Relaxed structures from a DFT study of interstitial O near the interface of GeO2 on Ge(001)

They can include metastable forms and reference structures, such as a clean host or a free molecule. Learned potentials proposed many of the starting structures, and made any amorphous part.

A periodic cell (Ge124H6O64, charge -2), relaxed in HSE06:
194
Lattice="11.3532 0 0 0 11.3532 0 0.4811 -0.3806 28.5721" pbc="T T T"
H 4.301 9.315 0.051
O 5.056 4.755 0.159
O 5.841 0.451 0.511
O 8.597 8.27 0.806
O 3.155 2.829 0.856
H 11.155 5.415 0.986
Ge 7.179 1.333 1.285
Ge 2.028 7.429 1.301
Ge 9.773 9.503 1.344
Ge 1.953 1.661 1.454
Ge 10.182 4.367 1.527
Ge 3.851 9.179 1.488
Ge 4.28 4.011 1.554
Ge 7.456 7.142 1.621
Ge 0.203 8.403 2.668
Ge 3.042 11.185 2.704
Ge 8.605 11.212 2.663
Ge 0.181 2.767 2.768
Ge 5.911 2.751 2.836
Ge 2.958 5.644 2.761
Ge 5.746 8.374 2.838
Ge 8.739 5.617 3
Ge 10.085 1.276 4.095
Ge 4.486 1.241 4.17
Ge 1.566 4.208 4.202
Ge 1.534 9.885 4.152
Ge 7.197 9.867 4.174
Ge 7.28 4.162 4.287
Ge 4.428 6.922 4.269
Ge 10.222 7.048 4.262
Ge 3.041 2.734 5.536
Ge 8.736 2.709 5.595
Ge 2.997 8.442 5.564
Ge 8.7 8.47 5.566
Ge 0.136 11.268 5.591
Ge 0.223 5.602 5.686
Ge 5.853 5.551 5.692
Ge 5.871 11.259 5.667
Ge 1.599 1.341 6.973
Ge 7.319 1.323 7.044
Ge 4.442 4.11 7.048
Ge 10.136 4.148 7.032
Ge 7.308 7.031 7.007
Ge 4.429 9.826 7.029
Ge 10.101 9.853 7.038
Ge 1.653 7.029 7.052
Ge 3.017 -0.072 8.408
Ge 0.223 2.749 8.442
Ge 3.069 5.59 8.445
Ge 8.719 5.598 8.413
Ge 0.204 8.434 8.434
Ge 5.888 8.43 8.444
Ge 8.716 -0.086 8.474
Ge 5.891 2.724 8.454
Ge 7.31 4.185 9.833
Ge 10.15 6.998 9.84
Ge 1.633 9.853 9.846
Ge 4.45 1.315 9.854
Ge 10.164 1.322 9.868
Ge 1.659 4.169 9.851
Ge 4.5 6.995 9.874
Ge 7.292 9.856 9.891
Ge 8.749 2.787 11.234
Ge 0.253 5.598 11.235
Ge 0.238 -0.095 11.282
Ge 5.828 -0.102 11.298
Ge 3.085 2.765 11.288
Ge 5.91 5.565 11.289
Ge 8.747 8.424 11.265
Ge 3.093 8.461 11.257
Ge 7.247 1.42 12.608
Ge 10.232 4.153 12.646
Ge 1.674 7.029 12.635
Ge 1.707 1.291 12.684
Ge 7.335 6.995 12.669
Ge 10.183 9.83 12.699
Ge 4.489 4.184 12.759
Ge 4.468 9.826 12.798
Ge 8.662 -0.023 13.922
Ge 8.827 5.603 14
Ge 0.297 2.704 14.053
Ge 3.093 5.685 14.115
Ge 0.343 8.439 14.117
Ge 2.991 -0.141 14.239
Ge 5.883 2.737 14.203
Ge 5.886 8.315 14.151
Ge 10.184 1.219 15.363
Ge 7.519 4.145 15.445
Ge 1.692 4.184 15.442
Ge 10.235 6.988 15.45
Ge 7.329 9.878 15.353
Ge 4.513 1.216 15.641
Ge 4.168 7.301 15.676
Ge 1.773 9.646 15.792
Ge 9.229 8.932 16.541
O 7.023 5.407 16.596
Ge 11.055 10.715 16.66
Ge 9.11 2.869 16.773
Ge 11.405 5.329 16.822
Ge 3.351 3.036 16.859
Ge 5.878 10.987 16.962
Ge 5.389 5.742 17.145
O 4.689 4.116 17.283
O 10.275 4.061 17.325
Ge 2.542 7.907 17.63
H 6.743 0.475 17.911
H 0.63 5.841 18.13
O 8.454 8.537 18.104
O 10.934 0.182 18.267
O 8.464 2.249 18.309
O 2.537 2.634 18.39
Ge 4.369 9.568 18.361
O 5.629 6.281 18.843
O 3.786 11.056 19.199
O 2.108 7.201 19.379
O 6.949 4.128 19.699
O 10.553 7.426 19.748
Ge 9.102 8.408 19.705
O 5.369 8.907 19.74
O 0.967 9.647 19.729
Ge 8.348 3.081 19.824
Ge 11.032 10.81 19.832
Ge 2.733 3.07 20.058
Ge 6.12 7.397 20.102
O 9.805 3.953 20.18
O 3.997 4.268 20.201
Ge 0.823 7.971 20.204
O 9.553 9.992 20.32
O 1.285 3.83 20.637
O 7.794 7.653 20.563
Ge 3.98 0.22 20.83
Ge 5.614 4.508 20.763
O 11.514 0.696 20.941
O 3.025 1.661 21.036
O 8.063 1.923 21.101
O 5.638 0.613 21.249
Ge 11.069 3.901 21.364
O 5.769 6.166 21.42
O 0.96 7.921 21.942
O 3.462 10.318 21.924
Ge 6.577 1.861 22.012
O 5.848 3.438 22.131
O 10.951 5.413 22.179
O 5.545 8.384 22.484
Ge 11.278 1.054 22.622
O 10.729 2.704 22.585
Ge 11.595 6.772 23.014
Ge 4.353 9.496 23.163
O 10.154 -0.093 23.255
Ge 5.918 6.951 23.486
O 3.38 2.951 23.647
O 1.333 1.002 23.658
O 6.974 1.465 23.652
O 7.518 6.199 23.671
O 10.158 7.487 23.719
O 4.401 6.054 23.845
H 3.737 3.792 23.948
O 3.152 8.636 24.091
O 1.493 6.335 24.158
O 5.031 10.741 24.182
Ge 6.557 0.079 24.597
Ge 2.077 2.286 24.572
Ge 8.985 6.566 24.625
Ge 3.076 6.971 24.59
O 7.911 10.334 24.564
O 0.923 3.547 24.887
Ge 9.514 11.015 24.864
O 5.845 7.979 24.972
O 9.913 5.161 25.127
H 9.488 0.94 25.68
O 10.362 9.722 25.655
O 2.76 1.585 26.019
Ge 11.181 4.311 25.98
O 8.474 7.473 26.027
O 6.401 0.659 26.242
O 3.075 6.781 26.334
Ge 6.812 7.884 26.389
O 1.596 10.311 26.438
O 10.375 3.004 26.83
Ge 11.491 9.493 26.932
O 0.469 7.797 27.035
Ge 2.592 0.226 27.07
O 0.802 5.152 27.175
O 6.179 6.55 27.31
O 6.659 9.368 27.29
Ge 1.718 6.638 27.454
O 4.125 10.85 27.472
Ge 5.867 10.921 27.481
O 8.121 4.391 27.657
Ge 9.33 3.238 28.223
Ge 6.916 5.421 28.425
O 1.744 0.711 28.513
O 8.561 1.681 28.52
O 10.823 9.981 28.473

A periodic cell (Ge124H6O64, charge -2), relaxed in HSE06:
194
Lattice="11.3532 0 0 0 11.3532 0 0.4811 -0.3806 28.5721" pbc="T T T"
H 4.311 9.284 0.065
O 4.98 4.88 0.177
O 5.977 0.304 0.511
O 8.576 8.299 0.814
O 3.135 2.852 0.883
H 11.149 5.443 1.036
Ge 7.222 1.304 1.278
Ge 2.034 7.41 1.299
Ge 9.777 9.513 1.332
Ge 1.938 1.678 1.476
Ge 10.163 4.382 1.522
Ge 3.832 9.179 1.497
Ge 4.27 4.044 1.553
Ge 7.417 7.157 1.574
Ge 0.19 8.39 2.654
Ge 3.014 11.186 2.716
Ge 8.616 11.209 2.688
Ge 5.9 2.741 2.795
Ge 0.15 2.783 2.777
Ge 2.938 5.647 2.792
Ge 5.72 8.373 2.845
Ge 8.684 5.625 2.976
Ge 10.059 1.294 4.119
Ge 4.456 1.261 4.16
Ge 1.522 4.221 4.217
Ge 10.167 7.058 4.246
Ge 1.495 9.883 4.157
Ge 7.164 9.876 4.174
Ge 7.231 4.166 4.277
Ge 4.392 6.937 4.291
Ge 2.993 2.74 5.54
Ge 8.68 2.722 5.606
Ge 2.942 8.445 5.59
Ge 8.646 8.473 5.571
Ge 0.097 11.273 5.603
Ge 5.799 5.548 5.704
Ge 0.154 5.612 5.686
Ge 5.824 11.271 5.663
Ge 1.545 1.355 6.989
Ge 10.064 4.171 7.046
Ge 7.243 7.04 7.019
Ge 4.371 9.849 7.032
Ge 10.035 9.872 7.041
Ge 7.251 1.34 7.057
Ge 4.365 4.123 7.065
Ge 1.569 7.033 7.072
Ge 2.953 -0.064 8.422
Ge 8.639 5.615 8.44
Ge 11.46 8.443 8.447
Ge 8.645 -0.073 8.487
Ge 5.812 2.741 8.469
Ge 0.145 2.765 8.451
Ge 2.971 5.586 8.477
Ge 5.809 8.442 8.451
Ge 1.541 9.864 9.84
Ge 4.368 1.335 9.87
Ge 10.075 1.355 9.884
Ge 1.536 4.183 9.907
Ge 7.213 4.211 9.857
Ge 4.399 7.016 9.879
Ge 10.042 7.031 9.88
Ge 7.213 9.865 9.899
Ge 5.76 -0.08 11.299
Ge 11.498 -0.085 11.273
Ge 2.973 2.758 11.311
Ge 8.645 2.815 11.259
Ge 5.8 5.6 11.308
Ge 11.457 5.621 11.303
Ge 2.957 8.449 11.262
Ge 8.629 8.444 11.32
Ge 7.165 1.432 12.634
Ge 1.575 1.292 12.712
Ge 4.361 4.212 12.745
Ge 10.043 4.207 12.731
Ge 7.196 7.019 12.743
Ge 1.527 7.063 12.703
Ge 4.34 9.85 12.728
Ge 10.087 9.87 12.709
Ge 8.655 0.057 13.958
Ge 11.501 2.733 14.056
Ge 2.921 5.648 14.141
Ge 5.726 8.42 14.146
Ge 2.925 -0.141 14.214
Ge 5.784 2.806 14.16
Ge 8.629 5.635 14.175
Ge 11.553 8.511 14.18
Ge 7.235 9.972 15.286
Ge 4.381 1.312 15.545
Ge 10.123 1.305 15.467
Ge 1.525 4.143 15.497
Ge 10.138 7.046 15.538
Ge 7.178 4.244 15.614
Ge 4.261 7.064 15.663
Ge 1.46 9.944 15.798
Ge 8.564 8.527 16.67
Ge 5.911 -0.075 16.805
Ge 8.891 2.949 16.758
Ge 3.175 2.97 16.907
Ge 11.265 5.332 16.875
Ge 10.668 10.707 16.86
Ge 5.53 5.46 17.009
Ge 2.904 8.479 17.229
O 4.469 4.081 17.294
O 9.916 4.278 17.287
O 7.279 7.405 17.293
H 6.796 0.798 17.693
H 0.544 5.673 18.204
O 8.397 2.224 18.298
O 8.833 9.323 18.251
Ge 4.651 9.842 18.279
O 10.885 0.198 18.459
O 2.544 2.524 18.497
O 2.132 7.442 18.525
O 5.662 6.036 18.713
Ge 6.661 7.449 18.96
O 5.714 8.865 19.303
O 3.952 11.072 19.321
O 10.749 7.491 19.362
Ge 9.344 8.492 19.699
O 1.201 9.707 19.666
Ge 1.038 7.98 19.79
Ge 8.488 2.992 19.857
O 7.182 4.144 19.862
O 10.094 3.631 20.046
Ge 11.218 10.796 19.977
Ge 2.917 3.022 20.136
O 7.999 7.465 20.111
O 4.254 4.121 20.193
O 1.516 3.861 20.747
O 9.921 9.812 20.69
Ge 5.807 4.442 20.935
Ge 4.116 0.182 20.981
O 0.423 0.639 21.084
O 3.184 1.634 21.148
O 8.229 1.796 21.105
O 5.809 0.46 21.334
Ge 11.237 3.815 21.338
O 1.289 7.527 21.458
O 5.932 6.011 21.589
O 10.926 5.364 22.028
O 3.527 10.303 22.036
Ge 6.769 1.717 22.058
O 5.983 3.244 22.203
O 5.546 8.355 22.378
O 10.902 2.698 22.63
Ge 11.431 1.046 22.738
Ge 0.394 6.71 22.74
Ge 5.999 6.823 23.218
Ge 4.462 9.405 23.222
O 10.239 -0.051 23.319
O 7.7 6.233 23.546
O 10.358 7.508 23.482
O 7.201 1.323 23.688
O 3.513 2.966 23.747
O 1.451 1 23.809
O 4.466 5.974 23.826
O 1.585 6.313 23.948
H 3.814 3.859 23.961
O 3.209 8.594 24.133
O 5.136 10.673 24.238
Ge 9.146 6.638 24.448
Ge 3.154 6.896 24.519
Ge 6.676 -0.024 24.635
O 8.033 10.23 24.63
Ge 2.204 2.321 24.666
O 5.946 7.896 24.776
Ge 9.61 10.971 24.915
O 1.043 3.578 24.953
O 10.059 5.246 25.047
O 10.539 9.682 25.614
H 9.551 0.857 25.788
O 8.608 7.523 25.874
Ge 11.222 4.342 25.962
O 2.867 1.611 26.118
Ge 6.907 7.833 26.185
O 6.509 0.593 26.27
O 3.057 6.672 26.269
O 1.713 10.274 26.515
O 10.362 3.04 26.781
Ge 11.58 9.486 26.965
Ge 2.671 0.227 27.126
O 6.289 6.482 27.115
O 0.521 7.795 27.148
O 0.786 5.146 27.232
O 6.628 9.249 27.199
Ge 1.763 6.598 27.445
Ge 5.944 10.833 27.474
O 4.202 10.887 27.578
O 8.071 4.312 27.688
Ge 9.35 3.228 28.2
Ge 6.901 5.441 28.354
O 1.758 0.702 28.54
O 8.638 1.65 28.539
O 10.819 9.999 28.463

A periodic cell (Ge124H6O64, charge +1, net moment 1 μB), relaxed in HSE06:
194
Lattice="11.3532 0 0 0 11.3532 0 0.4811 -0.3806 28.5721" pbc="T T T"
O 4.998 4.836 0.146
H 4.319 9.3 0.06
O 5.82 0.506 0.564
O 8.58 8.245 0.82
O 3.153 2.818 0.868
H 11.171 5.414 1.017
Ge 7.201 1.341 1.3
Ge 2.022 7.414 1.277
Ge 9.763 9.48 1.325
Ge 1.96 1.642 1.46
Ge 4.274 4.021 1.529
Ge 10.185 4.355 1.51
Ge 3.848 9.157 1.489
Ge 7.446 7.111 1.631
Ge 0.196 8.381 2.662
Ge 3.046 11.162 2.72
Ge 8.6 11.188 2.67
Ge 0.166 2.746 2.763
Ge 5.911 2.761 2.833
Ge 2.933 5.633 2.762
Ge 5.731 8.346 2.853
Ge 8.737 5.586 3.004
Ge 10.07 1.253 4.095
Ge 4.487 1.236 4.158
Ge 1.546 4.186 4.193
Ge 7.181 9.847 4.168
Ge 1.519 9.861 4.152
Ge 7.267 4.152 4.298
Ge 4.399 6.899 4.276
Ge 10.21 7.029 4.253
Ge 3.02 2.711 5.539
Ge 8.711 2.678 5.609
Ge 2.962 8.411 5.59
Ge 8.675 8.441 5.571
Ge 0.112 11.24 5.598
Ge 5.823 5.529 5.704
Ge 0.197 5.574 5.692
Ge 5.851 11.238 5.673
Ge 1.571 1.315 6.967
Ge 10.107 4.122 7.033
Ge 7.274 7.009 7.007
Ge 4.401 9.806 7.025
Ge 10.068 9.827 7.038
Ge 7.289 1.293 7.057
Ge 4.413 4.083 7.051
Ge 1.61 6.991 7.072
Ge 2.978 -0.102 8.415
Ge 8.673 5.567 8.42
Ge 0.187 2.712 8.451
Ge 5.851 2.694 8.476
Ge 3.032 5.546 8.47
Ge 0.146 8.398 8.458
Ge 5.847 8.402 8.454
Ge 8.682 11.23 8.499
Ge 7.269 4.158 9.842
Ge 1.591 9.819 9.839
Ge 4.4 1.282 9.862
Ge 10.128 1.292 9.881
Ge 1.615 4.12 9.868
Ge 4.455 6.969 9.879
Ge 10.077 6.965 9.861
Ge 7.243 9.819 9.901
Ge 0.191 5.554 11.246
Ge 0.196 -0.147 11.294
Ge 5.782 -0.13 11.312
Ge 3.026 2.708 11.328
Ge 8.706 2.759 11.25
Ge 5.854 5.534 11.306
Ge 3.029 8.422 11.267
Ge 8.663 8.379 11.313
Ge 7.191 1.397 12.604
Ge 1.594 6.999 12.635
Ge 1.641 1.226 12.724
Ge 10.183 4.12 12.667
Ge 7.241 6.95 12.729
Ge 10.129 9.786 12.699
Ge 4.429 4.152 12.758
Ge 4.397 9.796 12.786
Ge 8.612 -0.058 13.902
Ge 8.784 5.568 14.039
Ge 11.585 2.654 14.095
Ge 2.957 5.603 14.104
Ge 0.239 8.361 14.146
Ge 5.83 2.717 14.198
Ge 5.785 8.325 14.197
Ge 2.997 -0.152 14.285
Ge 7.298 9.848 15.34
Ge 10.081 1.192 15.373
Ge 7.464 4.099 15.442
Ge 1.631 4.109 15.493
Ge 10.174 6.924 15.54
Ge 4.5 1.22 15.679
Ge 4.169 7.079 15.662
Ge 1.545 9.77 15.741
O 6.997 5.388 16.58
Ge 9.153 8.897 16.573
Ge 10.88 10.731 16.735
Ge 9.001 2.815 16.8
Ge 3.324 3.006 16.924
Ge 11.35 5.238 16.897
Ge 6.008 11.099 16.952
Ge 5.387 5.668 17.184
O 10.194 3.985 17.313
O 4.686 4.061 17.346
Ge 2.897 8.437 17.352
H 6.903 0.619 17.831
O 8.35 8.705 18.149
H 0.577 5.637 18.232
O 10.818 0.17 18.334
O 8.342 2.252 18.339
O 2.521 2.6 18.438
Ge 4.646 9.775 18.497
O 2.016 7.412 18.57
O 5.597 6.522 18.694
O 3.893 -0.18 19.275
O 10.592 7.465 19.392
O 1.044 9.684 19.633
O 6.895 4.187 19.719
Ge 9.126 8.403 19.677
Ge 8.291 3.126 19.845
Ge 0.883 7.961 19.804
O 5.466 8.963 19.851
Ge 11.068 10.789 19.889
Ge 2.712 3.095 20.1
O 9.795 3.942 20.115
Ge 6.179 7.391 20.096
O 3.992 4.277 20.206
O 9.659 9.889 20.434
O 7.876 7.551 20.519
O 1.258 3.902 20.59
Ge 5.586 4.523 20.843
Ge 3.994 0.308 20.94
O 11.601 0.658 20.971
O 2.981 1.707 21.108
O 8.05 2 21.151
O 5.646 0.708 21.331
Ge 11.038 3.896 21.33
O 5.714 6.208 21.342
O 1.19 7.56 21.47
O 3.496 10.331 21.935
Ge 6.6 1.931 22.115
O 5.854 3.505 22.225
O 10.859 5.393 22.159
O 10.743 2.695 22.544
Ge 11.314 1.058 22.643
O 5.644 8.451 22.552
Ge 11.724 6.74 22.793
O 10.157 -0.066 23.244
Ge 4.412 9.548 23.192
O 10.375 7.56 23.59
O 1.358 1.004 23.683
O 7.025 1.529 23.737
O 3.429 2.915 23.699
O 7.655 6.386 23.662
Ge 6.054 7.122 23.664
O 4.587 6.146 23.937
O 1.644 6.327 23.914
H 3.92 3.63 24.114
O 3.214 8.663 24.093
O 5.058 10.835 24.17
Ge 3.146 6.982 24.546
Ge 6.594 0.118 24.647
Ge 2.107 2.273 24.618
Ge 9.174 6.707 24.567
O 7.947 10.374 24.597
Ge 9.554 -0.294 24.873
O 0.953 3.548 24.877
O 10.006 5.26 25.103
O 5.985 8.17 25.092
O 10.442 9.768 25.617
H 9.545 0.985 25.686
Ge 11.205 4.324 25.96
O 8.663 7.601 25.989
O 2.759 1.564 26.072
O 6.439 0.67 26.297
O 3.05 6.754 26.279
Ge 7.018 7.977 26.459
O 1.671 10.229 26.482
O 10.359 3.023 26.783
Ge 11.518 9.474 26.922
O 11.8 7.766 27.012
Ge 2.639 0.175 27.091
O 0.825 5.125 27.184
O 6.346 6.584 27.26
Ge 1.716 6.628 27.421
O 6.821 9.411 27.434
O 4.182 10.805 27.473
Ge 5.921 10.922 27.532
O 8.091 4.331 27.673
Ge 9.344 3.219 28.2
Ge 6.927 5.415 28.414
O 1.778 0.641 28.537
O 8.616 1.649 28.543
O 10.818 9.949 28.459

A periodic cell (Ge124H6O64, charge -1, net moment 1 μB), relaxed in HSE06:
194
Lattice="11.3532 0 0 0 11.3532 0 0.4811 -0.3806 28.5721" pbc="T T T"
H 4.331 9.317 0.076
O 5.028 4.856 0.151
O 5.82 0.534 0.569
O 3.179 2.853 0.83
O 8.609 8.264 0.802
H 11.168 5.43 1.001
Ge 7.209 1.362 1.321
Ge 2.036 7.439 1.301
Ge 9.784 9.5 1.341
Ge 1.995 1.683 1.466
Ge 4.291 4.044 1.535
Ge 10.202 4.373 1.538
Ge 3.865 9.18 1.511
Ge 7.482 7.146 1.656
Ge 0.207 8.405 2.672
Ge 3.058 11.196 2.718
Ge 8.612 11.203 2.671
Ge 0.193 2.762 2.768
Ge 5.919 2.786 2.84
Ge 2.951 5.644 2.765
Ge 5.754 8.366 2.86
Ge 8.758 5.611 3.022
Ge 10.088 1.272 4.098
Ge 4.499 1.258 4.177
Ge 1.563 4.205 4.213
Ge 1.538 9.889 4.153
Ge 7.199 9.866 4.188
Ge 7.282 4.173 4.309
Ge 4.418 6.917 4.279
Ge 10.233 7.052 4.28
Ge 3.03 2.722 5.541
Ge 8.723 2.692 5.603
Ge 2.976 8.428 5.576
Ge 8.685 8.455 5.574
Ge 0.122 11.253 5.595
Ge 5.832 5.542 5.706
Ge 0.214 5.588 5.701
Ge 5.863 11.256 5.676
Ge 1.579 1.327 6.976
Ge 10.116 4.134 7.041
Ge 7.283 7.021 7.017
Ge 4.41 9.818 7.03
Ge 10.081 9.839 7.046
Ge 7.306 1.311 7.066
Ge 4.422 4.094 7.06
Ge 1.634 7.011 7.079
Ge 2.978 -0.101 8.407
Ge 0.188 2.717 8.447
Ge 8.675 5.568 8.414
Ge 0.154 8.399 8.444
Ge 5.848 8.407 8.449
Ge 5.854 2.696 8.467
Ge 3.036 5.551 8.461
Ge 8.688 11.237 8.49
Ge 7.269 4.16 9.844
Ge 1.589 9.82 9.84
Ge 4.401 1.285 9.86
Ge 10.134 1.292 9.885
Ge 1.619 4.127 9.867
Ge 4.458 6.967 9.882
Ge 10.086 6.966 9.855
Ge 7.25 9.823 9.9
Ge 8.701 2.753 11.237
Ge 11.54 5.549 11.232
Ge 5.774 -0.139 11.296
Ge 3.019 2.7 11.312
Ge 5.849 5.525 11.296
Ge 3.025 8.417 11.254
Ge 8.66 8.37 11.292
Ge 0.19 11.198 11.287
Ge 7.184 1.388 12.595
Ge 1.587 6.995 12.628
Ge 1.64 1.22 12.721
Ge 10.18 4.11 12.659
Ge 7.246 6.942 12.719
Ge 10.117 9.778 12.694
Ge 4.42 4.144 12.756
Ge 4.393 9.787 12.784
Ge 8.594 -0.072 13.89
Ge 8.771 5.548 14.019
Ge 11.571 2.635 14.073
Ge 2.94 5.587 14.089
Ge 11.576 8.346 14.134
Ge 5.816 2.699 14.186
Ge 5.77 8.302 14.171
Ge 2.981 -0.18 14.269
Ge 7.28 9.825 15.324
Ge 10.069 1.174 15.364
Ge 7.458 4.075 15.429
Ge 1.613 4.092 15.482
Ge 10.162 6.899 15.527
Ge 4.145 7.07 15.65
Ge 4.481 1.199 15.667
Ge 1.536 9.739 15.742
Ge 9.138 8.872 16.549
O 6.975 5.354 16.577
Ge 10.867 10.703 16.716
Ge 8.998 2.799 16.792
Ge 3.303 2.982 16.9
Ge 11.331 5.216 16.876
Ge 5.986 11.074 16.931
Ge 5.358 5.643 17.157
O 10.187 3.961 17.346
Ge 2.865 8.388 17.347
O 4.652 4.042 17.362
H 6.878 0.584 17.825
O 8.345 8.676 18.139
H 0.57 5.65 18.197
O 10.8 0.147 18.323
O 8.341 2.233 18.342
O 2.501 2.577 18.428
Ge 4.62 9.744 18.465
O 2.022 7.387 18.634
O 5.587 6.475 18.687
O 3.87 -0.214 19.269
O 10.581 7.447 19.437
O 6.866 4.16 19.712
Ge 9.11 8.388 19.669
O 1.023 9.676 19.668
Ge 8.273 3.114 19.835
Ge 0.874 7.951 19.832
O 5.443 8.938 19.834
Ge 11.039 10.778 19.88
Ge 2.689 3.074 20.083
O 9.753 3.963 20.142
Ge 6.162 7.37 20.068
O 3.955 4.269 20.22
O 9.628 9.882 20.428
O 7.856 7.538 20.512
O 1.232 3.871 20.587
Ge 5.559 4.518 20.828
Ge 3.979 0.287 20.922
O 11.562 0.658 20.961
O 2.969 1.689 21.096
O 8.033 1.991 21.148
O 5.628 0.695 21.326
Ge 11.016 3.893 21.331
O 5.696 6.2 21.331
O 1.184 7.568 21.505
O 3.486 10.324 21.944
Ge 6.579 1.926 22.103
O 5.832 3.499 22.214
O 10.866 5.385 22.176
O 10.716 2.69 22.546
Ge 11.298 1.057 22.636
O 5.642 8.452 22.567
Ge 11.725 6.733 22.814
Ge 4.405 9.546 23.198
O 10.151 -0.068 23.252
O 10.375 7.556 23.604
O 1.349 1.012 23.667
O 7.002 1.532 23.729
O 3.397 2.94 23.675
O 7.654 6.391 23.673
Ge 6.054 7.131 23.683
O 4.591 6.148 23.946
O 1.649 6.315 23.928
H 3.901 3.642 24.095
O 3.21 8.658 24.102
O 5.051 10.836 24.174
Ge 2.092 2.281 24.61
Ge 9.172 6.709 24.583
Ge 3.147 6.977 24.564
O 7.941 10.386 24.596
Ge 6.584 0.125 24.653
Ge 9.548 -0.284 24.883
O 0.927 3.542 24.879
O 9.997 5.257 25.11
O 5.988 8.175 25.11
O 10.436 9.785 25.631
H 9.532 1.002 25.685
O 2.774 1.576 26.049
Ge 11.199 4.33 25.978
O 8.666 7.619 25.992
O 6.437 0.687 26.297
O 3.066 6.744 26.29
Ge 7.025 7.993 26.479
O 1.664 10.277 26.465
O 10.36 3.032 26.804
Ge 11.532 9.489 26.925
O 0.482 7.783 26.956
Ge 2.646 0.203 27.096
O 0.831 5.144 27.177
O 6.366 6.602 27.282
Ge 1.729 6.643 27.445
O 6.841 9.444 27.427
O 4.188 10.816 27.447
Ge 5.925 10.945 27.545
O 8.119 4.367 27.686
Ge 9.353 3.239 28.234
O 1.797 0.683 28.537
O 8.606 1.672 28.544
Ge 6.956 5.441 28.452
O 10.852 9.956 28.464
